DFT results

Crystal, Symmetry, Case, Method, Remark, Result
Ti3Sn, Pm-3m, +2.25% shear strain between [110] and [001], OFR2, doubtful, average Fermi velocity 1.846 10⁵ m/s
Cu2AuSn, "P4/mmm, #123", -, DFT (LDA), doubtful, average Fermi velocity 10.60 10⁵ m/s
Ni2CuGa, "P4/mmm, #123", -, DFT-HSE06, doubtful, average Fermi velocity 6.989 10⁵ m/s
WCo2Ni, P4/mmm, +2.4% uniaxial strain along [001], DFT (LDA), -, average Fermi velocity 2.396 10⁵ m/s
WC-type zirconium monotelluride, -, +3% axial strain in the [1-100] direction, DFT-PBEsol, -, average Fermi velocity 2.729 10⁵ m/s; energy relative to the unstrained structure 5.893 meV per atom; uniaxial normal stress (compression negative) 2.715 GPa
Si2BGe, C2/m, -, LAK, -, average Fermi velocity 8.932 10⁵ m/s
PtAg3, "Pm-3m, #221", -, DFT-PBEsol, -, average Fermi velocity 8.202 10⁵ m/s; G_VRH 43.48 GPa; modulus of elasticity (Hill average) 119.2 GPa; elastic constant C11 184.7 GPa; elastic constant C12 137.8 GPa; elastic constant C44 65.64 GPa
AlTaNi2, P4/mmm, -, DFT-PBEsol, doubtful, average Fermi velocity 4.522 10⁵ m/s
AgInSeTe, "R3m, #160", "under biaxial strain of +2.4% in the (0001) plane, other dimensions fixed", TM, doubtful, average Fermi velocity 3.255 10⁵ m/s
TaMoIrRh, "Pmmm, #47", -, DFT-r2SCAN, doubtful, average Fermi velocity 5.727 10⁵ m/s
RuIr, "P-3m1, #164", -3% (0001) biaxial strain, DFT-r2SCAN, -, average Fermi velocity 5.590 10⁵ m/s; energy relative to the unstrained structure 61.42 meV per atom; average in-plane stress (σxx + σyy)/2 (tensile > 0) -25.49 GPa
YbPt, "Pm-3m, #221", -, AM05, -, average Fermi velocity 0.383 10⁵ m/s